First-principles data

Calculations on Li$_2$SnMg$_2$Te$_4$ (space group C2/m) with r2SCAN meta-GGA yield a volume per atom of 31.5 Å³/atom.
Calculations on YZn$_5$ (space group P6/mmm) with DFT (PBEsol) yield a phonon-limited basal-plane resistivity at 300 K of 22.51 μΩ cm, a c-axis ρ$_e$-ph at 300 K of 13.96 μΩ cm, an electron-phonon coupling parameter of 0.419 and a mean free path l$_e$ of conduction electrons at 300 K of 8.067 nm.
Calculations on ZrSn$_3$S$_6$Te$_2$ (space group P3m1) with HSE06+D3(BJ) yield a heat of formation of -0.73 eV per atom.
Calculations on Sc$_4$MoAl$_3$ (space group I4/mmm) with OFR2 yield an electronic density of states near the Fermi level (within about 0.2 eV) of 0.475 states/eV per atom.